## substitutional B on the Si site at the Ti3SiC2(0001)/4H-SiC(0001) interface, 3.05×10¹⁴ per cm²
hybrid DFT (HSE06) results
remark: a lone dopant may differ; an idealized interface; the same calculation in r2SCAN failed its lab check on Si and Ge
substitutional site energy on the Si site in the interior of 4H-SiC, relative to the main interface site: 2.04 eV
relative energy of the substitutional impurity on the Si site in the third atomic layer of 4H-SiC, referenced to the main interface site: 1.01 eV
substitutional site energy at Si in the 4H-SiC atomic layer nearest the interface, measured from the main interface site: 0.00 eV
energy for Si-site substitution in the Ti3SiC2 interior with respect to the main interfacial site: 1.21 eV

## Pd(111)–KMgF3(110) interface
r2SCAN+rVV10 results
remark: this method failed a lab check: a work of adhesion's change between two substrates
ideal work of separation (W_sep): 0.57 J/m^2
work of adhesion W_ad (at most 2γ_metal): 0.57 J/m^2
wetting angle: 134 deg

## Nb3Ga2 on top of 3C-SiC(100)
r2SCAN with HSE06 band edges results
remark: this method failed its lab check
Schottky barrier height for electrons: 0.58 eV
Schottky barrier height for holes: 1.64 eV

## hexagonal TiB2(0001) with a fluorite-type PtIn2(111) overlayer
r2SCAN+rVV10 results
separation work: 3.03 J/m^2
shortest film–substrate distance: 2.71 Å
contact potential difference (CPD): -0.63 eV